* α-Al2O3 (R-3c, rhombohedral), oxygen self-interstitial, net magnetization 1 μB (q = +1), 0 μB (q = 0): DD-r²SCAN mass-weighted displacement ΔQ between the charge states (+1/0) 3.95 amu^½ Å, largest displacement of an atom between the charge states (+1/0) 0.54 Å
* a-InGaZnO4, O atom (neighbours Ga at 1.84 Å (which has 4 O), In at 2.10 Å (6 O), In at 2.20 Å (5 O)), melt-quench model no. 5, without defects, 1 eV smearing, energy calibration from the experimental ZnO peak position: r²SCAN with a full core hole (remark: such values missed their lab check; a learned potential made the glass) onset of the O K-edge absorption (where the cross-section reaches 0.25 Mb) 531.98 eV, centroid of the O K-edge absorption (over 528 to 548 eV) 538.44 eV, peak energy of the O K-edge absorption (1st of 4 peaks) 533.7 eV, peak energy of the O K-edge absorption (2nd of 4 peaks) 536.0 eV, peak energy of the O K-edge absorption (3rd of 4 peaks) 537.9 eV, peak energy of the O K-edge absorption (4th of 4 peaks) 544.4 eV
* SiO2 (P3121, trigonal), α-quartz type, uniaxial deformation normal to (10-10), no lateral cell relaxation: DFT-r2SCAN volume change (at 27% tensile strain) 27.0 %, volume change (at 30% tensile strain) 30.0 %, volume change (at 33% tensile strain) 33.0 %, volume change (at 36% tensile strain) 36.0 %, volume change (at 36.8% tensile strain) 36.7 %
* [Pb(NH3)4(H2O)]²⁺(aq), roughly square pyramidal, singlet: ωB97M-V/SMD//B3LYP-D4 with no outer waters lowest Wiberg bond order from Pb to ammonia 0.27, highest Wiberg bond order from Pb to ammonia 0.39, Wiberg bond order from Pb to water 0.12
* Ag single atom on free-standing 1H-phase MoS2 monolayer with one Nb dopant occupying one Mo site: r²SCAN+rVV10 (remark: this method missed its lab check) binding energy (at its deepest site, against the free atom, positive if bound) 2.34 eV, energy relative to the free atom (at the transition state for passing through) 4.76 eV, energy relative to bulk Ag (at its deepest site) 0.83 eV, energy relative to bulk Ag (at the transition state for passing through) 7.93 eV, energy relative to an adatom on the pristine sheet (at its deepest site) -1.47 eV, energy relative to an adatom on the pristine sheet (at the transition state for passing through) 5.63 eV
* surface reaction CH3NC(CH3)(O)NCH3_ads → CH3NC(CH3)(O)NCH2_ads + H_ads on single-crystal Co(0001): harmonic transition-state theory on optB88-vdW//rev-vdW-DF2 (remark: the same calculation in rev-vdW-DF2 missed its lab check on barriers) log10 of the forward rate constant in s⁻¹ (200 °C) 7.8, log10 of the forward rate constant in s⁻¹ (300 °C) 8.8, log10 of the forward rate constant in s⁻¹ (400 °C) 9.4, log10 of the backward rate constant in s⁻¹ (300 °C, per site at unit coverages) 7.4
* oxygen–vanadium neutral-atom pair in isolation, lowest state found, impact parameter b = 0, vs. Ecm: scalar-relativistic r²SCAN (remark: not checked against measurements) distance of closest approach (at 300 eV) 0.554 Å, distance of closest approach (at 1000 eV) 0.3652 Å, distance of closest approach (at 3000 eV) 0.2258 Å
* monoclinic HfO2 (P21/c, monoclinic), substitutional silver impurity at the hafnium site: DFT-r2SCAN Bader charge of the Ag atom (defect charge +1) 1.52 e, Bader charge of the Ag atom (defect charge 0) 1.39 e, Bader charge of the Ag atom (defect charge -1) 1.24 e, Bader charge of the Ag atom (defect charge -2) 1.04 e, Bader charge of the Ag atom (defect charge -3) 0.69 e
* Ru(0001) (clean surface), C atom (in C4H4S; bonded to H, C and S, and to Ru of the surface) of reacted thiophene (rearranged), adsorbate coverage of 0.99 per nm²: r²SCAN on r²SCAN+rVV10 geometries (remark: other products may be lower) Bader charge of C (ground state) -0.27 e, Bader charge of C (with the core hole, counting its charge) -1.19 e, adsorbate's gain of Bader electrons with the core hole (which overstates the charge transfer) 0.89
* MgO (Fm-3m, cubic), oxygen recoil atom, E_recoil = 27.1 eV, single run, T = 0 K, N = 184 atoms, CN = 6 (Mg), PKA direction [-0.73 -0.14 -1], 37° off the PKA→Mg bond vector, impact parameter b = 0.6 Å to O 2.9 Å ahead: RPBE on r²SCAN geometries (remark: not checked against measurements) energy stored in the relaxed damage 9.83 eV
* Si(110) with top-site H termination (one H per top Si atom) and 9.6 Cl per nm² substituted for H, reaction H(surface) + HCl(g) → Cl(surface) + H2(g), lateral cell area of 1.25 nm²: HSE06//r²SCAN+rVV10 (remark: r2SCAN+rVV10 missed its lab check on metals) mean reaction energy (from zero up to this coverage) -0.37 eV, mean reaction energy (from 7.2 per nm² up to this coverage) -0.06 eV
* gas-phase dissociation Si(allyl)(OMe)3 → Si(allyl)(OMe)2 + OCH3: ωB97M-V//ωB97X-D3(BJ) (remark: not checked against measurements) bond dissociation energy at 0 K 5.02 eV
* acid-hydrolytic rupture of the Si–N linkage of Si(NH2)3-NHSi(OH)3 (a molecular model of silicon nitride) by H3O⁺ in aqueous media, 3 extra explicit H2O, [etchant] = 1 M, associative pathway: r²SCAN-D4/SMD//B3LYP-D4 (remark: this method missed its lab check) Gibbs energy of the fourth transition state relative to the separated reactants (3 H transfers, 25 °C) -32.4 kJ/mol, Gibbs energy of the fourth intermediate relative to the separated reactants (adduct, 25 °C) -59.9 kJ/mol, Gibbs energy of the fifth transition state relative to the separated reactants (H transfer, 25 °C) -54.7 kJ/mol, Gibbs energy of the fifth intermediate relative to the separated reactants (adduct, 25 °C) -56.9 kJ/mol, Gibbs energy of the sixth transition state relative to the separated reactants (Si-N breaks, 25 °C) -38.2 kJ/mol, Gibbs energy of the product complex relative to the separated reactants (25 °C) -138.9 kJ/mol
* a-HfO2/a-Al2O3 stack, O atom (bonded to 1 Al at 1.70 Å and 1 Hf at 1.90 Å with an angle of 147°; 1.5 Å from the defect's centre; 0.4 Å into the amorphous Al2O3 from the interface) at an O vacancy (charge +2; 0.5 Å into the amorphous Al2O3 from the interface) in a stack: PBEsol ΔSCF on HSE06 geometries (remark: atoms' shifts narrowly missed their lab check; one small model of the interface; includes a wider rearrangement of the stack; the band offset between the layers probably has the wrong sign) core-level O 1s binding-energy shift (relative to the mean line inside the amorphous HfO2 without the defect) 0.43 eV, initial-state part of the O 1s shift (relative to the mean line inside the amorphous HfO2 without the defect) 0.03 eV, final-state (screening) part of the O 1s shift (relative to the mean line inside the amorphous HfO2 without the defect) 0.40 eV
* thermal ALD of Mo on Mo(110) from MoO2(acac)2, then NH3, then H2, doses: 10 Pa for 2 s then 100 Pa for 10 s then 100 Pa for 10 s, with 5 s purges, acac: acetylacetonate: a mean-field microkinetic model on r²SCAN+rVV10//rev-vdW-DF2 (worse than guessing on published processes) (remark: this model missed its lab check; the model has no sink for the precursor's carbon, so any that stays limits growth; no growth of Mo, with solid MoC favoured; that may be false, as this functional puts deposition too far uphill) net Mo growth per cycle (200 °C) 0.00 atoms/nm², net Mo growth per cycle (300 °C) 0.00 atoms/nm²
* the reaction SiHF2* → SiF2* + H* on Ru/Si-terminated CsCl-type RuSi(110): rev-vdW-DF2 Si-H distance in the transition state (breaking bond) 3.47 Å, magnitude of the transition state's imaginary frequency (rigid slab) 464 cm-1, net Bader charge on the adsorbate in the transition state 0.05 e, zero-point correction to the forward barrier -0.09 eV
* ZrN (Fm-3m, cubic), migration of the fluorine interstitial: r²SCAN+rVV10 on rescaled r²SCAN geometries (remark: not checked against measurements) migration barrier for diffusion in three dimensions (without zero-point energy) 1.85 eV, migration barrier for diffusion in three dimensions (with zero-point energy from r2SCAN) 1.82 eV
* polar orthorhombic (Pca21) HfO2 with La on 6.25% of the cation sites and compensating vacancies on 1.56% of the O sites, with the dopants filling adjacent cation planes in turn, normal to the polar phase's c axis, stress-free, Hf30La2O63 cell: DFT-r2SCAN (remark: not checked against measurements) lattice constant a 5.270 Å, lattice constant b 5.065 Å, lattice constant c 5.093 Å
* wurtzite GaN, fluorine at an interstitial site, charge -1, atom: F with 6 Ga at 1.98 to 2.56 Å and 6 N at 2.31 to 2.43 Å, part of the defect: PBEsol ΔSCF on r²SCAN geometries (remark: such values missed their lab check, which had only other elements) core-level F 1s binding-energy shift (relative to F on N's site at charge +2) -3.31 eV
* a single Mo adatom on one layer of pseudomorphic Rh on Ir(111): transition-state theory on PBEsol with r²SCAN+rVV10's prefactor (remark: not checked against measurements; the added element's arrangement is assumed) rate per path of hopping in the easiest direction (25 °C) 10000 s⁻¹, rate per path of hopping in the easiest direction (100 °C) 520000 s⁻¹, rate per path of hopping in the easiest direction (250 °C) 4.7e+07 s⁻¹, rate per path of hopping in the easiest direction (400 °C) 5.7e+08 s⁻¹
* formation of cyclo[CH2CH2CH2CHCH]* and H* from cyclo[CH2CH2CH2CH2CH]* on the RhAl(110) facet with Al/Rh termination: RPBE//rev-vdW-DF2 (remark: not checked against measurements) reaction energy (each species adsorbed separately) -0.50 eV
* the gas-phase reaction SiH2(NEt2)2 → SiH2(NHEt)(NEt2) + C2H4: ωB97M(2)//PBE0-D3(BJ) (remark: not checked against measurements) activation enthalpy at 298 K (one step) 285.8 kJ/mol
* amorphous In-Ga-Zn-O (In:Ga:Zn = 4:2:3), In atom (neighbours O at 2.09, 2.12, 2.12, 2.17, 2.18 and 2.29 Å; nearest metal In at 2.92 Å), quenched sample no. 5, free of defects: LAK ΔSCF on r²SCAN geometries (remark: not checked against measurements; a learned potential made the glass) core-level In 3d binding-energy shift (relative to its element's mean in the defect-free film) -0.10 eV
* AlMe3 adsorbed on bare Cu(110), 0.93 intact molecules per nm²: vdW-DF2 (remark: the same calculation in r2SCAN+rVV10 missed its lab check; counts from the monomer, though the vapour can be largely dimers) adsorption energy (negative if bound) -0.48 eV